Calculated properties

tetragonal WSi2 in I4/mmm, No. 139, 0.2 at.% excess W
functional: PBEsol + dilute-defect thermodynamics
remark: the same calculation in r2SCAN missed its lab check on diffusion in compounds; a lower path may exist; may not be converged with the cell's size
apparent c-axis diffusion activation energy at 300 °C, Si antisite–vacancy complex mechanism, formation plus migration: 18.69 eV
apparent c-axis diffusion activation energy at 300 °C, W antisite–vacancy complex mechanism, formation plus migration: 3.16 eV
effective activation energy for divacancy-mediated diffusion along the c axis at 300 °C (formation + migration): 10.39 eV
effective activation energy of W interstitial diffusion along the c axis at 300 °C (formation + migration): 9.59 eV